fluorinated (001)-oriented m-HfO2 slab with 7.6 bridge-bonded F atoms per nm², N atom (bonded to 2 C and Si) of intact adsorbed SiMe2(NMe2)2, adsorption density 0.95 nm⁻² | r²SCAN+rVV10 (remark: one of several forms of this termination; the surface is metastable, as it has a lower form) | minimum bond distance r_min(N–C) 1.44 Å | N-C bond length (max) 1.45 Å | length of the N–Si bond 1.71 Å | Δz above the uppermost heavy atom of the adsorbate-free surface 2.5 Å
AlN(10-10), with one OH on each top Al and one H on each top N, N atom (bonded to 2 C and Hf; one of 4 alike) of intact adsorbed Hf(NMe2)4, coverage 1.08 per nm² | r²SCAN+rVV10 (remark: the surface is metastable, as it has a lower form; at best metastable, as a reacted form is lower) | minimum bond distance r_min(N–C) 1.44 Å | N-C bond length (max) 1.45 Å | length of the N–Hf bond 2.06 Å | Δz above the uppermost heavy atom of the adsorbate-free surface 2.6 Å
amorphous Al2O3 with 7.2 OH groups/nm², N atom (bonded to 2 C and Zr; accepting an H bond from O) of intact adsorbed ZrCp(NMe2)3, adsorption density 0.45 nm⁻² | r²SCAN+rVV10 (remark: one small patch, and a learned potential made the glass; the surface is metastable, as it has a lower form; at best metastable, as a reacted form is lower; a bond of the surface opens) | minimum bond distance r_min(N–C) 1.45 Å | N-C bond length (max) 1.46 Å | length of the N–Zr bond 2.08 Å | H-bond distance as acceptor, measured to the H on the donor O 1.90 Å | Δz above the uppermost heavy atom of the adsorbate-free surface 1.4 Å
hydroxylated m-ZrO2(-111) slab with 4.5 bridge-bonded OH per nm² of surface, N atom (in C4H12HfN2; bonded to 2 C and Hf; accepting an H bond from O) of the adsorbed product of the step O-H* + O-Hf(NMe2)3* → (O)2Hf(NMe2)2* + HNMe2 (earlier: Hf(NMe2)4 binds at O-H and loses NMe2 as HNMe2), adsorption density 0.75 nm⁻² | r²SCAN+rVV10 (remark: the product may have lower forms) | minimum bond distance r_min(N–C) 1.45 Å | N-C bond length (max) 1.46 Å | length of the N–Hf bond 2.04 Å | H-bond distance as acceptor, measured to the H on the donor O 2.12 Å | Δz above the uppermost heavy atom of the adsorbate-free surface 2.1 Å